Hf₂Nb₂Zn (I4/mmm, no. 139)
functional: AM05
density of states within about 0.4 eV of the Fermi level: 0.961 states/eV per atom

CsKPdCl4 (Pmmm), +1.5% biaxial strain in the (001) plane
functional: B3PW91
calculated band gap: 3.55 eV